Calculated properties

crystal	system	theory	remark	C_Q(¹¹⁵In) [MHz]
InGaZnO4 (amorphous)	In atom (bonded to 5 O; 3.85 Å from the defect) at interstitial H (charge +1; as a hydroxyl; nearest metals Zn at 2.5 Å, In at 2.6 Å, Ga at 3.0 Å, In at 3.0 Å and In at 3.2 Å)	HSE06 on r2SCAN geometries	such values missed their lab check, which had only other elements; a learned potential made the glass; includes a lasting rearrangement of the glass; the sign means little, as η is near 1	203